First-principles data

Hf<sub>2</sub>TiGe<sub>2</sub> (hafnium titanium germanide) [P4/mbm] was studied in DFT-HSE06, where its density of states N(E) averaged over approximately E<sub>F</sub> ± 0.4 eV equals 0.554 states/eV per atom. Cl substituting for N (site 1 of 5) in TaW3MoN5 [P3m1] (1 in 20) was studied in r²SCAN+D3(BJ)-ATM, where its density of states N(E) averaged over approximately E<sub>F</sub> ± 0.4 eV equals 0.426 states/eV per atom. Within DFT-r2SCAN, tellurium replacing selenium (TeSe) (next to 1 Mo and 2 Ti) in TiMo<sub>2</sub>NbSe<sub>8</sub> (titanium molybdenum niobium selenide) [Pmm2] (1 in 16) is found to have a density of states N(E) averaged over approximately E<sub>F</sub> ± 0.4 eV of 0.569 states/eV per atom. A neutral vacancy on the lanthanum sublattice (VLa) (site 2 of 2) in LaZnSi (lanthanum zinc silicide) [P6<sub>3</sub>/mmc] (36-atom cell) was studied in r²SCAN+SOC, where its density of states N(E) averaged over approximately E<sub>F</sub> ± 0.4 eV equals 0.519 states/eV per atom. Within DFT-HSE06, oxygen replacing nitrogen (ON) in ZnPbTi<sub>4</sub>N<sub>2</sub> (zinc lead titanium nitride) [P-6m2] (12.5% O) is found to have a density of states N(E) averaged over approximately E<sub>F</sub> ± 0.4 eV of 0.440 states/eV per atom. Within DFT (LDA), Cu<sub>4</sub>Al<sub>3</sub> intermetallic [R3] is found to have a density of states N(E) averaged over approximately E<sub>F</sub> ± 0.4 eV of 0.271 states/eV per atom. Within MS-PBEl, neutral antisite titanium on the tantalum sublattice (TiTa) in Ti<sub>3</sub>TaC<sub>2</sub> (titanium tantalum carbide) [P6<sub>3</sub>/mmc] (48-atom cell) is found to have a density of states N(E) averaged over approximately E<sub>F</sub> ± 0.4 eV of 0.594 states/eV per atom. Tin replacing germanium (SnGe) in Cu2Sb-type AlMnGe (12.5% Sn) was studied in DFT (LDA), where its density of states N(E) averaged over approximately E<sub>F</sub> ± 0.4 eV equals 0.586 states/eV per atom, its spin polarization around the Fermi energy equals -23.89 %, its total spin magnetic moment of the cell equals 15.66 μ_B and its maximum local spin moment equals 2.202 μ_B. Ag<sub>5</sub>Cu<sub>4</sub> intermetallic [C2/m] was studied in DFT-PBEsol, where its density of states N(E) averaged over approximately E<sub>F</sub> ± 0.4 eV equals 0.295 states/eV per atom. Mg substituting for In in BaInBi4 [F-43m] (1 in 4) was studied in rev-vdW-DF2 (remark: doubtful), where its density of states N(E) averaged over approximately E<sub>F</sub> ± 0.4 eV equals 0.581 states/eV per atom. tetragonal AlPt<sub>3</sub> [P4/mbm] was studied in optB88-vdW, where its density of states N(E) averaged over approximately E<sub>F</sub> ± 0.4 eV equals 0.539 states/eV per atom. Zr<sub>2</sub>Ti<sub>2</sub>NbN<sub>5</sub> (zirconium titanium niobium nitride) [R3m] was studied in DFT-PBEsol, where its density of states N(E) averaged over approximately E<sub>F</sub> ± 0.4 eV equals 0.389 states/eV per atom.